La3IrPt2Sn3 (space group P-62m)
functional: r²SCAN
states at the Fermi level: 0.30 per eV per atom

Ba2RhC2 (space group P-3m1)
functional: r²SCAN
plasma frequency: 3.22 eV
rms Fermi velocity: 3.29 ×10⁵ m/s
resistivity times mean free path: 18.0 ×10⁻¹⁶ Ω m²
lowest plasma frequency: 2.28 eV
highest plasma frequency: 4.55 eV
resistivity times mean free path along best axis: 10.3 ×10⁻¹⁶ Ω m²

monoclinic TlHfSe2F (space group P2_1/m)
functional: r2SCAN+rVV10
energy above hull: 46 meV/atom
cohesive energy: 4.90 eV/atom
density: 7.62 g/cm³
formation energy with spin-orbit coupling: -1.796 eV/atom

In3UBr2Cl6 (space group C2/m)
functional: r2SCAN+U
electron density of states mass: 1.3 m_e
effective density of conduction states at 300 K: 3.7e+19 per cm³
distance to the next conduction band of its spin: 0.02 eV
hole density of states mass: 18 m_e
effective density of valence states at 300 K: 1.9e+21 per cm³
distance to the next valence band of its spin: 0.00 eV

tetragonal Y2Ir3CuGa4 (space group P-4m2)
functional: r²SCAN
mean Bader charge (Y): 1.83 e
mean Bader charge (Ir): -1.58 e
mean Bader charge (Cu): -0.12 e
mean Bader charge (Ga): 0.30 e

hexagonal Y3Mg3IrPdCu (space group P-6)
functional: r²SCAN
bulk modulus: 76 GPa

orthorhombic Ca2Ni2O5 (space group Pbam)
functional: HSE
calculated gap of one spin: 2.32 eV

orthorhombic YAuTe2 (space group Amm2)
functional: r2SCAN+rVV10
absorption of a small sphere in water (400 to 700 nm): 19 μm²/μm³
absorption of a small sphere in water (700 to 1350 nm): 7.0 μm²/μm³

Y6Cu2Au (space group Immm)
functional: r²SCAN
formation energy: -0.30 eV/atom

monoclinic RbLuGeSe3 (space group P2_1/m)
functional: r2SCAN+rVV10
electron density of states mass: 1.4 m_e
effective density of conduction states at 300 K: 4.3e+19 per cm³
distance to the next conduction band: 0.84 eV
hole mass: 0.91 m_e
hole density of states mass: 3.4 m_e
effective density of valence states at 300 K: 1.6e+20 per cm³

tetragonal tetrapalladium sulfide (Pd4S) (space group P-42_1c)
functional: r²SCAN
states at the Fermi level per eV per atom of its element (Pd 4d): 0.45
states at the Fermi level per eV per atom of its element (S 3p): 0.39

orthorhombic Fe2Pd3Pt2 (space group Cmmm)
functional: r²SCAN
sizes of spin moments (with spin-orbit coupling, Fe): 3.33 μB
sizes of spin moments (with spin-orbit coupling, Pt): 0.26 μB